Computed values

## Ga₂In₄P₃As₃ in P3m1
DFT-PBEsol results
shear modulus (Hill average): 31.96 GPa
Young's modulus (Hill average): 82.13 GPa
elastic constant C11: 110.8 GPa
elastic constant C12: 42.77 GPa
elastic constant C13: 35.52 GPa
elastic constant C33: 124.2 GPa

## Co5Al4 in I4/mmm
PET-OMat-S (machine-learned potential) results
shear modulus (Hill average): 61.65 GPa
Young's modulus (Hill average): 162.0 GPa
elastic constant C11: 239.3 GPa
elastic constant C12: 77.59 GPa
elastic constant C13: 112.4 GPa
elastic constant C33: 223.8 GPa

## In₆NiCoPd₄ in I4/mmm
SevenNet-0 (machine-learned potential) results
shear modulus (Hill average): 15.22 GPa
Young's modulus (Hill average): 43.87 GPa
elastic constant C11: 146.4 GPa
elastic constant C12: 97.79 GPa
elastic constant C13: 126.4 GPa
elastic constant C33: 152.4 GPa

## AlIn₇N₈ in Amm2
DFT-PBEsol results
shear modulus (Hill average): 57.54 GPa
Young's modulus (Hill average): 152.1 GPa
Poisson's ratio (Hill average): 0.321
Vickers hardness (empirical estimate): 8.689 GPa
longitudinal speed of sound in a polycrystal: 5.744 km/s
transverse speed of sound in a polycrystal: 2.948 km/s

## NiV₁₁ in Immm
DFT-PBEsol results
shear modulus (Hill average): 47.56 GPa
Young's modulus (Hill average): 132.3 GPa
Poisson's ratio (Hill average): 0.391
longitudinal speed of sound in a polycrystal: 6.258 km/s
transverse speed of sound in a polycrystal: 2.652 km/s
elastic Debye temperature: 382.9 K

## NiCoZn₂Cr₂ in Amm2
PET-OMat-S (machine-learned potential) results
shear modulus (Hill average): 67.49 GPa
Young's modulus (Hill average): 176.4 GPa
Poisson's ratio (Hill average): 0.307
longitudinal speed of sound in a polycrystal: 5.462 km/s
transverse speed of sound in a polycrystal: 2.881 km/s
elastic Debye temperature: 418.9 K

## AuLa₂LiO₂Te₂ in P-4m2, using the LiLa₂AuO₂Se₂ cell parameters
MACE-MPA-0+D3(BJ) (machine-learned potential) results
shear modulus (Hill average): 23.52 GPa
Young's modulus (Hill average): 65.87 GPa
elastic constant C11: 190.7 GPa
elastic constant C12: 95.42 GPa
elastic constant C13: 97.24 GPa
elastic constant C33: 102.9 GPa

## La3RuIn in Fmmm
PET-OMat-S (machine-learned potential) results
shear modulus (Hill average): 13.72 GPa
Young's modulus (Hill average): 37.28 GPa
Poisson's ratio (Hill average): 0.359
longitudinal speed of sound in a polycrystal: 2.933 km/s
transverse speed of sound in a polycrystal: 1.376 km/s
elastic Debye temperature: 150.1 K

## AlBiBr₆ in R-3
SevenNet-0 (machine-learned potential) results
shear modulus (Hill average): 12.82 GPa
Young's modulus (Hill average): 30.52 GPa
elastic constant C11: 29.21 GPa
elastic constant C12: 2.78 GPa
elastic constant C13: 12.29 GPa
elastic constant C33: 41.91 GPa

## MnAu4In3 in I4/mmm
MACE-MPA-0 (machine-learned potential) results
shear modulus (Hill average): 7.50 GPa
Young's modulus (Hill average): 21.83 GPa
elastic constant C11: 96.53 GPa
elastic constant C12: 71.28 GPa
elastic constant C13: 74.91 GPa
elastic constant C33: 88.60 GPa

## TiZr₂MoN₂ in Amm2
PET-OMat-S (machine-learned potential) results
shear modulus (Hill average): 94.89 GPa
Young's modulus (Hill average): 245.4 GPa
Poisson's ratio (Hill average): 0.293
longitudinal speed of sound in a polycrystal: 6.854 km/s
transverse speed of sound in a polycrystal: 3.707 km/s
elastic Debye temperature: 508.6 K

## AlIn₄N₃As₂ in Cm
PET-OMAD-S (machine-learned potential) results
shear modulus (Hill average): 35.93 GPa
Young's modulus (Hill average): 95.69 GPa
Poisson's ratio (Hill average): 0.332
Vickers hardness (empirical estimate): 5.425 GPa
longitudinal speed of sound in a polycrystal: 4.824 km/s
transverse speed of sound in a polycrystal: 2.421 km/s

## ScK₂H₅ in P4/mmm, using the K₂AlH₅ cell parameters
DFT-PBEsol results
shear modulus (Hill average): 15.42 GPa
Young's modulus (Hill average): 40.14 GPa
elastic constant C11: 52.51 GPa
elastic constant C12: 10.67 GPa
elastic constant C13: 21.65 GPa

## InTa₈ in I4/mmm
MACE-MPA-0 (machine-learned potential) results
shear modulus (Hill average): 47.91 GPa
Young's modulus (Hill average): 132.5 GPa
elastic constant C11: 224.4 GPa
elastic constant C12: 178.6 GPa
elastic constant C13: 160.1 GPa
elastic constant C33: 242.9 GPa

## AsBi in C2/m
DFT (r2SCAN) results
remark: doubtful: it relaxed to a cell whose proportions differ from the given one's by over 8%
shear modulus (Hill average): 13.69 GPa
Young's modulus (Hill average): 35.07 GPa
Poisson's ratio (Hill average): 0.281
longitudinal speed of sound in a polycrystal: 2.413 km/s
transverse speed of sound in a polycrystal: 1.332 km/s
elastic Debye temperature: 141.3 K

## hcp platinum
EAM (force field) results
shear modulus (Hill average): 31.48 GPa
Young's modulus (Hill average): 90.96 GPa
energy relative to the fcc structure: 3.00 meV/atom
Poisson's ratio (Hill average): 0.445
measured: Pt (Fm-3m): shear modulus = 64 GPa (approximate, depends on sample preparation); Pt (fcc, Fm-3m): Young's modulus = 173 GPa (293 K); Pt (phase not stated): Poisson's ratio = 0.39 (polycrystalline average)

## Pt4Cd3Al in I4/mmm
MACE-MPA-0 (machine-learned potential) results
shear modulus (Hill average): 49.65 GPa
Young's modulus (Hill average): 134.1 GPa
elastic constant C11: 200.7 GPa
elastic constant C12: 109.2 GPa
elastic constant C13: 130.6 GPa
elastic constant C33: 203.4 GPa

## SnCsPBr₆ in P312
DFT-PBEsol results
shear modulus (Hill average): 2.33 GPa
Young's modulus (Hill average): 6.57 GPa
elastic constant C11: 18.79 GPa
elastic constant C12: 15.66 GPa
elastic constant C13: 9.25 GPa

## CuGeF₆ in P3
SevenNet-0 (machine-learned potential) results
shear modulus (Hill average): 15.33 GPa
Young's modulus (Hill average): 38.80 GPa
highest zone-centre vibration of the computed cell: 637.0 cm⁻¹
energy relative to the R-3 order: 53.50 meV/atom
Poisson's ratio (Hill average): 0.266
longitudinal speed of sound in a polycrystal: 3.440 km/s

## MnKAgTe₂ in I-4m2
SevenNet-l3i5 (machine-learned potential) results
shear modulus (Hill average): 5.54 GPa
Young's modulus (Hill average): 15.21 GPa
highest zone-centre vibration of the computed cell: 133.4 cm⁻¹
Poisson's ratio (Hill average): 0.373
longitudinal speed of sound in a polycrystal: 2.360 km/s
transverse speed of sound in a polycrystal: 1.063 km/s

## MnPbIn₂Cl₆ in R-3
MACE-MPA-0 (machine-learned potential) results
shear modulus (Hill average): 7.96 GPa
Young's modulus (Hill average): 21.47 GPa
elastic constant C11: 36.75 GPa
elastic constant C12: 23.35 GPa
elastic constant C13: 17.32 GPa
elastic constant C33: 28.42 GPa

## Zn₄Ag₅Nb in P4/mmm
PET-OMat-S (machine-learned potential) results
shear modulus (Hill average): 24.29 GPa
Young's modulus (Hill average): 67.19 GPa
elastic constant C11: 142.4 GPa
elastic constant C12: 62.29 GPa
elastic constant C13: 89.66 GPa
elastic constant C33: 99.37 GPa

## CrCdTlI₆ in P312
SevenNet-0 (machine-learned potential) results
shear modulus (Hill average): 5.42 GPa
Young's modulus (Hill average): 14.61 GPa
elastic constant C11: 28.68 GPa
elastic constant C12: 16.75 GPa
elastic constant C13: 11.08 GPa
elastic constant C33: 17.11 GPa

## RhRb₅SeO₂ in P4/mmm
DFT (r2SCAN) results
shear modulus (Hill average): 10.75 GPa
Young's modulus (Hill average): 27.91 GPa
elastic constant C11: 41.97 GPa
elastic constant C12: 7.36 GPa
elastic constant C13: 13.62 GPa
elastic constant C33: 58.95 GPa